PBE gives BiNiO3 in No. 161 (no spin) a volume of 11.7 Å³ per atom.
PBEsol gives Mn2SeTe in No. 156 (remark: not the ground state; doubtful) a density of states within about 0.2 eV of the Fermi level of 0.469 states/eV per atom and a spin polarisation near the Fermi level of -48.90 %.